Calculated properties

NbPt₂Se₃S₃, two-dimensional (2D) nanosheet; LDA (remark: doubtful); vacuum work function 5.63 eV
Mo₂TiS₃Se₃, two-dimensional (2D) nanosheet; PBEsol (remark: doubtful); vacuum work function 4.93 eV
zirconium vanadium tungsten selenide Zr₂VWSe₈, two-dimensional (2D) nanosheet; PBEsol (remark: not the ground state); vacuum work function 5.09 eV
NbPtS4, sheet; PBE; vacuum work function 5.33 eV